{"compound": "K4CaNp3O12", "space_group": "Im-3m, #229", "method": "DFT (r2SCAN)", "mean on site force constant (K) [N/m]": 35, "mean on site force constant (Ca) [N/m]": 127, "mean on site force constant (Np) [N/m]": 667, "mean on site force constant (O) [N/m]": 146}